At the r²SCAN level, NaMo6Se8 (space group R-3) shows a main component V_zz of the EFG tensor at Na of -1.18 ×10²¹ V/m², a η of the EFG at Na of 0.00, an absolute value of eQV_zz/h at the sodium nucleus of 2.98 MHz, a frequency of the uppermost Na NQR line of 1.49 MHz, a main component V_zz of the EFG tensor at Mo of 2.30 ×10²¹ V/m² and a η of the EFG at Mo of 0.97. At the r²SCAN level, potassium pentafluoroantimonate(III) (space group #63) shows a main component V_zz of the EFG tensor at Sb of -31.5 ×10²¹ V/m², a η of the EFG at Sb of 0.08, an absolute value of eQV_zz/h at the antimony nucleus of 414 MHz and a frequency of the uppermost Sb NQR line of 124 MHz. According to r²SCAN, Ti2Mn3Si (space group #194) has a main component V_zz of the EFG tensor at Ti of -1.25 ×10²¹ V/m², a η of the EFG at Ti of 0.51, an absolute value of eQV_zz/h at the titanium nucleus of 7.44 MHz, a frequency of the uppermost Ti NQR line of 1.55 MHz, a main component V_zz of the EFG tensor at Mn of -4.28 ×10²¹ V/m² and a η of the EFG at Mn of 0.24. According to r²SCAN, BaZn2GaSi (space group #107) has a main component V_zz of the EFG tensor at Si of 1.30 ×10²¹ V/m² and a η of the EFG at Si of 0.00.